First-principles data

Within RPBE ΔSCF on r2SCAN+rVV10 geometries, a surface Co atom (bonded to 9 Co, and to Mo of the adsorbate; 0.1 Å below the adsorbate-free surface's top heavy atom) beside the adsorbed product of the step MoO2Cl2 → MoO2Cl* + Cl* on pristine cobalt (0001) substrate (surface coverage 1.19 nm⁻²) (remark: its lab check passed, but had no case like this; the product may have lower forms; about the mean of a spin-split line) is found to have a core-level Co 2p3/2 binding-energy shift (relative to the substrate's own line) of 0.18 eV.